Mg3NbSbO8 (space group R3m, No. 160)
functional: PBEsol
mean electronic dielectric constant ε∞: 3.703
orientationally averaged refractive index in the long-wavelength limit: 1.924

SbAsO4 (space group I41/a)
functional: PBEsol
mean electronic dielectric constant ε∞: 6.307
orientationally averaged refractive index in the long-wavelength limit: 2.511
double refraction (ne − no): -0.048

MgCd3SeTeS2 (space group Amm2, No. 38)
functional: PBEsol
remark: doubtful: two programs disagree under PBEsol
mean electronic dielectric constant ε∞: 7.158
orientationally averaged refractive index in the long-wavelength limit: 2.675

magnesium silicon arsenide (space group Pna21, No. 33)
functional: PBEsol
mean electronic dielectric constant ε∞: 10.14
orientationally averaged refractive index in the long-wavelength limit: 3.184